DFT results

Formula; Symmetry; Method; Reflectance dip wavelength [nm]; R at the reflectance dip [%]
Sr2CuAu3Ga4; P-4m2, no. 115; r2SCAN; 740; 64
La4BiSe3; I4/mmm, no. 139; r²SCAN+rVV10; 720; 13
TiNbMoPd; P4mm, no. 99; r2SCAN; 390; 52
ordered Hf0.5Ti0.5As; P-3m1, no. 164; r2SCAN; 500; 38
ordered Mg0.5Zn1.5Ni; P6/mmm, no. 191; r2SCAN; 610; 49
Hf3TcRu2; P4/mmm, no. 123; r2SCAN; 400; 48
TlPbIrO4; Imma, no. 74; r2SCAN; 660; 14
AgHf4Te8; F-43m, no. 216; r²SCAN+rVV10; 400; 25
Zr2CN; R-3m, no. 166; r2SCAN; 530; 16
LiCa2Al; Fm-3m, no. 225; r2SCAN; 630; 39
IrTe2; P-3m1; r²SCAN+rVV10; 590; 42
Sc2Re3Al; P63/mmc, no. 194; r2SCAN; 720; 53
K6InO4; P63mc, no. 186; r2SCAN; 680; 1
Ti5Rh3; P4/mmm, no. 123; r2SCAN; 390; 49
Mg3ZnGa3Ge2; P-62m, no. 189; r2SCAN; 590; 61
La3Pd3In2Sn; Amm2, no. 38; r2SCAN; 400; 43
CaPtAs; P-6m2, no. 187; r2SCAN; 690; 48
PtZn2Ga; P63/mmc, no. 194; r2SCAN; 710; 47
Ba4PI3; Cmmm; r²SCAN+rVV10; 660; 3
B20 rhodium monosilicide; P213, no. 198; r2SCAN; 670; 35
ScAu5; C2/m, no. 12; r2SCAN; 510; 40
Th2Tl; I4/mcm; r2SCAN; 720; 65
NiBi3Te; P21/m; r²SCAN+rVV10; 660; 54
Mg4Rh; Pbam; r2SCAN; 480; 57